DFT results

Crystal	System	Functional	Remark	Gibbs energy of reaction at 25 °C [kJ/mol]
solution-phase reaction HCl + Si(OH)<sub>3</sub>(OSiF<sub>3</sub>) → SiF<sub>3</sub>Cl + Si(OH)<sub>4</sub> (solvent: water)	pure water as a continuum only, non-dissociated solutes at 1 mol/L	r2SCAN-D4/SMD//B3LYP-D4	checked against only a few measurements	30.8
reaction Si(OH)(CH<sub>3</sub>)<sub>2</sub>(OSi(OH)<sub>3</sub>) + H<sub>2</sub>O → Si(OH)<sub>2</sub>(CH<sub>3</sub>)<sub>2</sub> + Si(OH)<sub>4</sub> in aqueous solution	pure water as a continuum only, non-dissociated solutes at 1 mol/L	r2SCAN-D4/SMD//B3LYP-D4	checked against only a few measurements	2.8
solution-phase reaction H<sub>2</sub>O<sub>2</sub> + Ga(OH)<sub>2</sub>(AsH<sub>2</sub>)(H<sub>2</sub>O) → H<sub>2</sub>O + Ga(OH)<sub>2</sub>(OAsH<sub>2</sub>)(H<sub>2</sub>O) (solvent: water)	pure water as a continuum only, non-dissociated solutes at 1 mol/L	r2SCAN-D4/SMD//B3LYP-D4	checked against only a few measurements	-298.9